Computed values

At the PBEsol level, Sc3Zr2TiCo6 in Cmmm ((001) plane strained biaxially by +1.2%) (remark: without LO-TO splitting) shows a highest zone-center phonon of 293 cm-1.
According to PBEsol, GaInAsSb in P3m1 (+1.5% biaxial strain in the (11-20) plane, other dimensions held) (remark: without LO-TO splitting) has a highest zone-center phonon of 239 cm-1.
At the PBEsol level, SnIn2GeN4 in I-42m (remark: without LO-TO splitting) shows a highest zone-center phonon of 643 cm-1.
According to PBEsol, MgZn4SeTe4 in R3m (at 2 GPa) (remark: without LO-TO splitting) has a highest zone-center phonon of 310 cm-1.
According to PBEsol, MgHfCoGa in F-43m (remark: without LO-TO splitting) has a highest zone-center phonon of 291 cm-1.
At the PBEsol level, RhAsTe in P213 (remark: without LO-TO splitting) shows a highest zone-center phonon of 248 cm-1.
According to MACE-MPA-0+D3(BJ) (machine-learned potential), GaBNAs in P-6m2 (remark: doubtful: it relaxed to a cell whose proportions differ from the given one's by over 8%; without LO-TO splitting) has a highest zone-center phonon of 616 cm-1.
At the r²SCAN level, Ru2Al3 in I4/mmm (sheared by +1.12% between the [100] and [001] axes) (remark: without LO-TO splitting) shows a highest zone-center phonon of 417 cm-1.